PET-OMAD-S+D3(BJ) (machine-learned potential) gives CdCN2 (space group I-42d) (+1.5% biaxial strain in the (100) plane) (remark: without LO-TO splitting) an ω_max(Γ) of 2073 cm⁻¹.
MACE-MPA-0 (machine-learned potential) gives the sodium gallium hydride NaGaH (space group R-3m, No. 166) (remark: without LO-TO splitting) an ω_max(Γ) of 1399 cm⁻¹.
r²SCAN gives Cu2CdSiO4 (space group C2/m) (remark: without LO-TO splitting) an ω_max(Γ) of 775 cm⁻¹.
PET-MAD-S 1.6 (machine-learned potential) gives the Fe-Ru-Ga compound FeRu3Ga12 (space group Amm2, No. 38) (remark: without LO-TO splitting) an ω_max(Γ) of 308 cm⁻¹.